compound & space group & case & theory & remark & ionization energy [eV] & measured \\
\hline
monoclinic Bi₂Sb₂Ga₂Te₉ & C2/m & 2D sheet, 2 monolayers & r²SCAN+rVV10 & - & 4.99 & - \\
OsBiSe & P21/c & (010) surface, 16.0 Å film & TPSS & - & 4.39 & - \\
Mg₂SeI₂ & - & 2D sheet & N12-SX & - & 6.59 & - \\
W₂SnS₄Se₂ & - & 2D sheet & PBE0@PBE & doubtful & 6.37 & - \\
TaMoReS₆ & - & 2D sheet & r²SCAN+rVV10 & - & 5.75 & - \\
SrTe & P63/mmc & (10-10) surface, 11.9 Å film & r²SCAN & - & 5.37 & - \\
alpha-cristobalite SiO2 & P41212 & (101) surface, 4.1 Å film & GGA-PBEsol & - & 8.28 & SiO2 (amorphous): ionisation energy = 9.4 eV \\
ordered InSe₀.₇₅S₀.₂₅ & - & 2D sheet & vdW-DF3-opt2 & doubtful & 6.25 & - \\
tetragonal Na₄InBr₅ & I4/m & (110) slab, 13.5 Å thin film & HISS+SOC & - & 5.09 & - \\
tetragonal aluminium monoxycarbide & I-42d & (110) slab, 6.2 Å thin film & r²SCAN & - & 5.43 & - \\
monoclinic Sn₂HfF₈ & C2/m & 2D sheet, 2 monolayers & HISS & - & 7.55 & - \\
PbSnTe2 & Amm2 & sheet, 1 layer & GGA-PBEsol & doubtful & 4.18 & - \\
orthorhombic Ta₂InSe₂S₂ & Imm2 & (100) slab, 6.8 Å thin film & r²SCAN & - & 4.45 & - \\
orthorhombic dicesium selenide & Fdd2 & (010) slab, 19.2 Å thin film & r²SCAN & - & 2.65 & - \\
trigonal ordered ZnS₀.₂₅Se₀.₇₅ & P3m1 & (11-20) slab, 9.8 Å thin film & GGA-PBEsol & - & 5.82 & - \\
corundum-type diindium trisulfide & - & (10-10) slab, 5.7 Å thin film & sX-LDA & - & 7.16 & - \\